Hf0.5Zr0.5O2:Sn (Pca2₁, Sn on 6.25% of cation sites), single-domain (111) epitaxial film at +2% in-plane biaxial strain, single Hf15Zr15Sn2O64 SQS, 1 ∥ long axis, 3 ∥ polarization defined relative to the fluorite phase
functional: DFT (PBEsol)
remark: not checked against measurements
stress-form piezoelectric constant (e33): -1.92 C/m2
stress-form piezoelectric constant (e31): -3.26 C/m2
stress-form piezoelectric constant (e32): -2.12 C/m2
stress-form piezoelectric constant (e15): -0.52 C/m2
stress-form piezoelectric constant (e24): 0.61 C/m2

Si0.5Ge0.5(100)-(2×1), with one H on each dimer atom, etch step (*Ge)2(*SiH)Ge• + Cl2(g) → (*Ge)2(*SiH)GeCl + Cl(g) (the dangling bond taking Cl from Cl2), 1.22 nm² cell
functional: HSE06-D3(BJ)//r2SCAN+rVV10
remark: this method missed its lab check on barriers; no saddle was found; one random arrangement of the alloy; other bonds change too; semilocal DFT tends to lower or remove radicals' barriers; the barrier from the intact adsorbed state is unknown
overall reaction barrier, taken as the greatest climb from any state to a later one on the energy profile including desorption: 1.60 eV

initially clean asymmetric-dimer Ge(100)-p(2×2) with HF added to a coverage of 6.3 × 10¹⁴ cm⁻², recoil ejection of GeF2 from the surface, outward momentum normal to the surface imparted to the entire GeF2 moiety, attached via 2 Ge–Ge bonds with its Ge lying 3.38 Å beneath the topmost atom, 1.28 nm² simulation cell, 0 K
functional: RPBE on r2SCAN geometries
remark: the same calculation in r2SCAN missed its lab check on differences between elements' cohesive energies
ΔE for removal of neutral GeF2 to infinity (all atoms frozen): 1.72 eV

polar Pca2₁ phase of ZrO2 with 6.25 cat.% Sr and compensating vacancies on 3.12% of O sites, biaxially strained (+2%) (001) film, single Zr30Sr2O62 SQS, coherent polarization reversal, O-crossing path through Pbcm (cation planes traversed)
functional: DFT (PBEsol)
remark: the same calculation in r2SCAN+rVV10 missed its lab check; real films switch at far lower fields
homogeneous-switching coercive field from the path's steepest slope, forward: 15.0 MV/cm
backward-switching intrinsic Ec, from the steepest gradient of the energy–polarization path: 15.1 MV/cm

reaction ZrCp2Cl2* → ZrCpCl2* + (Cp)* on Si-terminated ZrSi2(021) (axes c < a < b)
functional: r2SCAN+rVV10//rev-vdW-DF2
remark: this method puts whole depositions too far uphill
reaction energy for separately adsorbed reactants and products: -0.97 eV

Si_Cu at the Al-terminated θ-CuAl2(001)/Ta-terminated WC-type TaN(0001) coincidence interface, A = 1.08 nm² per solute, coincidence lattice of 3:15 surface meshes, azimuthal rotation 15°, TaN strained by 0.1% and -3.7%
functional: DFT (PBEsol)
remark: the same calculation in r2SCAN missed its lab check; an idealized interface, with no sites tried inside the TaN; the fracture surfaces are metastable; a lower, rearranged form isn't counted; may depend strongly on the coverage; the conductor would break within itself first
Δ(2γ_int) per solute atom in the Rice-Wang model, solute on the CuAl2 fracture surface (negative = embrittling): -0.35 eV

unsupported (101) nanosheet comprising 6 cationic layers of t-ZrO2 (P42/nmc), 1 Ca on Zr sites and 1 O vacancy per 45 Å² cell, dopants in the innermost layers, clean surfaces, indices of the 3.6 × 3.6 × 5.2 Å bulk cell
functional: r2SCAN+rVV10
remark: not checked against measurements; the doped film is only metastable
effective coordination number averaged over Ca sites: 7.7
average nearest-neighbor bond length of Ca: 2.392 Å
mean Ca Bader charge: 1.60 e
shortest Ca–V_O distance: 4.11 Å
average bond vector change in regions remote from the dopants: 0.14 Å

InP (F-43m) with Ca on 1.56% of the In sites (3.1×10²⁰ cm⁻³), periodic array of neutral dopants, at the undoped r2SCAN+rVV10 lattice, no spin-orbit coupling
functional: LAK on r2SCAN geometries
remark: not checked against measurements
change in VBM energy due to doping, with the host atom cores as reference: 0.023 eV
band-unfolding weight of the VBM state: 95 %
VBM weight on Ca: 1.2 %
energy shift of the bottom of the conduction band on doping, with the cores of the host atoms lined up: 0.039 eV
spectral weight retained by the conduction band edge: 97 %
calcium character of the conduction band edge: 0.0 %